ωB97M-V//ωB97X-D3(BJ) run on gaseous La(NH2)(OiPr)2, name: amidodiisopropoxolanthanum finished: N 2p weight in the hole orbital created by vertical ionization = 87 %, La 5d weight in the hole orbital created by vertical ionization = 7 %, hole-orbital RMS radius (vertical ionisation) = 1.4 angstrom
r2SCAN ΔSCF on HSE06 geometries run on SiO2 on 3C-SiC(001), O atom (bonded to 1 H at 0.96 Å and 1 Si at 1.61 Å with an angle of 120°; 3.5 Å into the amorphous SiO2 from the interface) in a stack (remark: atoms' shifts narrowly missed their lab check; one small model of the interface) finished: O 1s CLS vs. mean BE inside a-SiO2 = 0.22 eV
rev-vdW-DF2 run on MoF4* → MoF3* + F* on Si-terminated Mo3Si(110) with 17.7 Si/nm² preadsorbed, simulation cell of 1.35 nm² in the surface plane (remark: this method missed its lab check on clean surfaces' barriers; the surface itself rearranges; the search may have missed a lower arrangement of the layer; no saddle, as the path falls straight to the products; the top lies below the separated reactants or products) finished: barrier along the proposed path, relative to the adsorbed reactant = -0.08 eV
HSE06-D3(BJ)//r2SCAN+rVV10 run on fluorinated m-ZrO2(-111), F areal density 18.0 × 10¹⁴ cm⁻², reaction Zr* + 4 F* + 4 CH3SH(g) → Zr vacancy + Zr(SCH3)4(g) + 4 HF(g) at a top Zr atom (originally bonded to 6 F; already out on the surface, 6.4 Å from its lattice site), surface: rebuilt, cell area: 1.33 nm² (remark: r2SCAN+rVV10 missed its lab check on which materials etch; the surface has many rebuilt forms, and lower ones may exist; the surface is metastable, as it has a lower form) finished: overall reaction energy, normalised to the number of atoms removed = 5.69 eV
DFT-r2SCAN run on amorphous ternary oxide containing gallium and zinc in a mole ratio of 1 to 1, Ga atom (bonded to 4 O at 1.77 to 1.91 Å), melt-quench model no. 8, without defects (remark: such values missed their lab check; a learned potential made the glass) finished: quadrupole interaction constant C_Q of the ⁷¹Ga nucleus = -17.3 MHz, electric-field-gradient (EFG) asymmetry η = 0.65
DD-PBE0 on HSE06 geometries run on BN (F-43m), Mg on B's site, charge +1, spin 1, about C3v symmetry, nucleus: B with 4 N at 1.53 to 1.57 Å, 1.53 Å from the atom with the most spin, mean of 6 alike (remark: probably depends on the cell's size) finished: a_iso(¹¹B) = -6.83 MHz, dipolar hyperfine coupling T of ¹¹B (A∥ = a_iso + 2T) = 0.73 MHz, nuclear quadrupole coupling constant of ¹¹B = -0.30 MHz, spin density integrated over the atom's Voronoi cell = -0.001 electrons
DD-PBE0 + transition-state theory with r2SCAN prefactors run on H interstitial in amorphous Ga-Zn-O (Ga:Zn = 2:1), number of atoms: 168, sample index: 1 (remark: a learned potential made the glass; the activation energy is too high, to judge by measurements) finished: log10 of the defect diffusion coefficient in cm²/s at 100 °C, with the Fermi level at the CBM and trapping at charge -1 = -30.1, log10 of the defect diffusion coefficient in cm²/s at 200 °C, with the Fermi level at the CBM and trapping at charge -1 = -23.8, log10 of the defect diffusion coefficient in cm²/s at 300 °C, with the Fermi level at the CBM and trapping at charge -1 = -19.7, log10 of the defect diffusion coefficient in cm²/s at 400 °C, with the Fermi level at the CBM and trapping at charge -1 = -16.8
harmonic transition-state theory on optB88-vdW//rev-vdW-DF2 run on N2H4* → 2 NH2* on acac-precovered Ru(10-15) (1.8 acac/nm²), 1.69 nm² cell, acac: acetylacetonate (remark: the same calculation in rev-vdW-DF2 missed its lab check on clean surfaces' barriers; any barrier to entering the layer is left out) finished: log10 of the reactive sticking probability at 300 °C, assuming no blocking by the layer = 0.0